the sodium silver chloride NaAgCl₂ (P3̄m1, trigonal) (-1.5% biaxial strain in the (0001) plane) was studied in DFT (PBE), where its theoretical VBM–CBM gap equals 1.65 eV.
CoTi (P-3m1) was studied in rVV10, where its total magnetic moment per atom equals 0.68 μB/atom.
Within DFT (PBE), the zirconium tungsten nitride ZrWN₂ (P3̄m1, trigonal) (remark: without LO-TO splitting) is found to have a maximum zone-center phonon frequency (no LO-TO splitting) of 522 cm^-1.
Na2SrSiS4 (P-42c) was studied in WC (remark: doubtful: it includes the strain energy of another functional's geometry), where its ΔH_f equals -1.20 eV/atom.
half-Heusler HfNiSi (at 8 GPa) was studied in r2SCAN meta-GGA, where its lowest Γ-point phonon frequency excluding acoustic modes (imaginary reported as negative) equals 261.4 cm^-1.
the tantalum niobium phosphide TaNb₂P₃ (P3m1, trigonal) was studied in PET-MAD-S 1.6 (machine-learned potential), where its cell volume per atom equals 19.6 Å³ per atom.
the gold scandium gallium selenide Au₂ScGaSe₄ (P3̄m1, trigonal) was studied in r2SCAN+D3(BJ), where its theoretical VBM–CBM gap equals 0.40 eV.
Within r2SCAN meta-GGA, the copper niobium oxide CuNbO₃ (R3c, rhombohedral) is found to have an energy difference ΔE with respect to the R3̄c phase of -2.09 meV atom⁻¹.